Computed values

InGaAlBSb4 [Pm] was studied in PET-OMat-S (machine-learned potential), where its formation energy equals 0.1 eV/atom.
Within WC, RbNaSc2S4 [P-6m2] is found to have a formation energy of -1.8 eV/atom.
LaInS2 [R-3m] was studied in RPA@r²SCAN, where its formation energy equals -1.6 eV/atom.
Within PBEsol+D3(BJ)-ATM, Cs2SnCl4I2 [I4/mmm] is found to have a formation energy of -1.6 eV/atom.
Within r2SCAN, Pb7S5SeTe [R3m] is found to have a formation energy of -0.7 eV/atom.
AgCu4In [F-43m] was studied in SevenNet-0 (machine-learned potential), where its formation energy equals 0.0 eV/atom.
stannite-type Cu2CdGeTe4 was studied in PBEsol, where its formation energy equals -0.1 eV/atom.
Within PBEsol, Sr3Zn2P4 [C2/m] is found to have a formation energy of -0.9 eV/atom.